Ni$_{2}$SO (P4/mmm)
functional: PET-MAD-S 1.6 (machine-learned potential)
bulk modulus: 166 GPa

Sc$_{3}$YLa$_{2}$O$_{9}$ (P4/mmm)
functional: MACE-MPA-0 (machine-learned potential)
volume: 13.3 A^3/atom

TiZrSrBaO$_{6}$ (Pmm2)
functional: TPSS
CBM effective mass: 0.65 mₑ

Ti$_{2}$S$_{3}$Se, free-standing 2D crystal
functional: r²SCAN
theoretical smallest direct gap: 0.671 eV

Mg7Ta (Fm-3m), +1% uniaxial strain along [001]
functional: PBE
strain-induced change in total energy: 0.231 meV/atom
stress along the uniaxial loading direction (positive for tension): 0.374 GPa

C40 TaSi$_{2}$, (11$\bar{2}$0) in-plane biaxial strain of -2.25%
functional: PBE
theoretical band gap E$_{g}$: 0.00 eV
observed: unstrained TaSi2 (P6222): band gap 0 eV (a metal, no gap)

Mn$_{3}$O$_{4}$ (I4$_{1}$/amd), (100) in-plane biaxial strain of +2%, no out-of-plane cell relaxation
functional: SevenNet-0 (machine-learned potential)
remark: not the ground state
strain-induced change in total energy: 6.630 meV/atom
⟨σ$_{∥}$⟩ (tension positive): 4.293 GPa

PtRu$_{3}$ (Pm$\bar{3}$m), lattice fixed to that of Fe$_{3}$Pt
functional: LDA (VWN)
theoretical band gap E$_{g}$: 0.00 eV